Computed values

[PBEsol ΔSCF on r2SCAN+rVV10 geometries] bare (10-10) face of AlN, W atom (in C10H24N3W; bonded to 3 N, and to 3 N and Al of the surface) of reacted W(NtBu)2(NMe2)2 (split into C10H24N3W (on Al and N) and C2H6N (on Al)), coverage = 0.59/nm2 (remark: its lab check passed, but had no case like this; its calibration, in a metal, may not carry over; other products may be lower; less sure, as electrons probably drifted into a level that the hole pulls down; less sure for a transition metal in a compound): W 4f7/2 BE (vs. E_vac of the adsorbate-free surface, one-point calibration to experiment) = 38.68 eV
[harmonic transition-state theory on rev-vdW-DF2] CH3O* dissociating to HCHO* + H* on Al/Cu-terminated η2-CuAl(001) (b < c < a) (remark: this method missed its lab check on barriers): lg(k_fwd/s⁻¹) at 200 °C = -0.7, lg(k_fwd/s⁻¹) at 300 °C = 1.6, lg(k_fwd/s⁻¹) at 400 °C = 3.2, log10 of the reverse reaction rate per site in s⁻¹ at unit coverages and 300 °C = 3.9
[r2SCAN+rVV10] (0001)-oriented wurtzite-type Al0.67Sc0.33N between Co(0001) electrodes at zero bias, 8 cation planes thick, ordered alloy with zigzag chains of the rarer cation, hcp Co strained to fit the film, abrupt single-domain model, planes counted from the interface that the polarization points away from (remark: not checked against measurements; an electrode reconstructed): layer-averaged cation Bader charge (cation layer 1) = 2.21 e, layer-averaged cation Bader charge (cation layer 2) = 2.23 e, layer-averaged cation Bader charge (cation layer 3) = 2.23 e, layer-averaged cation Bader charge (cation layer 4) = 2.23 e, layer-averaged cation Bader charge (cation layer 5) = 2.23 e, layer-averaged cation Bader charge (cation layer 6) = 2.23 e
[r2SCAN+rVV10] an SnS-type monolayer of Sn2SSe (Sn and S above, Sn and Se below), uniform polarization reversal at fixed lattice, at the transition state (remark: not checked against measurements): shortest Sn–S interatomic distance for Sn with 5 neighbours = 2.55 angstrom, largest Sn–S interatomic distance for Sn with 5 neighbours = 3.27 angstrom, shortest Sn–Se interatomic distance for Sn with 5 neighbours = 2.66 angstrom, largest Sn–Se interatomic distance for Sn with 5 neighbours = 3.11 angstrom
[r²SCAN] amorphous InZnO_x (In/Zn = 5/1), In atom (bonded to 6 O; 2.80 Å from the defect) at interstitial H (charge -1; as H on metal; nearest metals In at 1.8 Å, In at 2.1 Å, In at 2.8 Å, In at 3.1 Å and In at 3.2 Å) (remark: such values missed their lab check, which had only other elements; a learned potential made the glass; usually not the lowest form at this charge): C_Q(¹¹⁵In) = 171 MHz, EFG asymmetry parameter η = 0.62
[rev-vdW-DF2] adlayer of tmeda on Al-terminated NiAl(100), 1.49 nm² cell, tmeda: tetramethylethylenediamine (remark: not checked against measurements; at best metastable in rev-vdW-DF2; a forced packing, past saturation): average E_ads at 3.3 adsorbates/nm², negative for exothermic adsorption = -0.78 eV
[HSE06 ΔSCF on r2SCAN geometries] ordered Hf0.5Zr0.5O2 (space group Pc, monoclinic), Sc–Sc complex (Sc_Hf–Sc_Hf), polar orthorhombic phase, Hf and Zr in alternate (001) planes, charge 0, atom: Sc with 7 O at 2.10 to 2.37 Å, part of the defect (remark: such values missed their lab check, which had only other elements): ΔEB(Sc 2p) relative to Sc_Hf (q = -1) = 0.23 eV
[r²SCAN] ZnSe (F-43m) at a substitutional In doping level of 6.9×10²⁰ cm⁻³ (Zn-site dopant fraction x = 3.12%), periodic dopants in the neutral charge state, lattice vectors of the r2SCAN-relaxed undoped host, spin-orbit effects omitted (remark: not checked against measurements; its carriers are neither clearly free nor bound): mean energy of the minority-spin In s level in the conduction band (above the valence band edge) = 2.63 eV, bottom of the minority-spin In s level in the conduction band (above the valence band edge) = 2.53 eV, top of the minority-spin In s level in the conduction band (above the valence band edge) = 2.69 eV, filling of the minority-spin In s level in the conduction band = 0.0 %, share on In of the minority-spin In s level in the conduction band = 40 %
[r2SCAN with half a core hole] amorphous In2O3, O atom (neighbours In at 2.10 Å (which has 5 O), In at 2.26 Å (6 O), In at 2.27 Å (6 O), In at 2.35 Å (6 O)), defect-free, quenched sample 7, 1 eV broadening, energy scale calibrated to ZnO's measured peak (remark: not checked against measurements; a learned potential made the glass): σ_peak (O K-edge absorption, 1st of 4 peaks) = 1.28 Mb, O K-edge absorption cross section at the 2nd of 4 peaks = 0.72 Mb, σ_abs at the 3rd of 4 O K-edge peaks = 1.00 Mb, absolute height of the 4th of 4 oxygen K-edge XAS peaks = 0.41 Mb
[PBEsol on r2SCAN geometries] (110)-oriented molybdenum with 7.2 × 10¹⁴ bromine atoms/cm² added to its bare surface, recoil ejection of Br from the surface, outermost Br atom with 3 Br-Mo bonds to the surface, recoil along the outward surface normal, 0.84 nm² cell, 0 K (remark: the same calculation in r2SCAN missed its lab check on differences between elements' cohesive energies): unrelaxed removal energy of neutral Br (all atoms fixed) = 4.01 eV
[r2SCAN on r2SCAN+rVV10 geometries] bare (111) face of Cu2O, surface Cu atom (bonded to H and 2 O; 0.6 Å below the adsorbate-free surface's top heavy atom) beside reacted SiH4 (split into SiH3 (on Cu and O) and H (on Cu)), coverage = 0.81/nm2 (remark: another termination may be more stable; the surface is metastable, as it has a lower form; includes a rearrangement of the slab; other products may be lower): ground-state QTAIM charge of Cu = 0.54 e, QTAIM charge of Cu in the presence of the core hole, including the hole's charge = 1.07 e
[r2SCAN+rVV10] ZrO2:Ce (Pca2₁, Ce on 12.5% of cation sites), (111) film, 0% epitaxial strain, one Zr28Ce4O64 SQS supercell: ⟨δ_polar⟩ of the anions from fluorite sites = 0.262 angstrom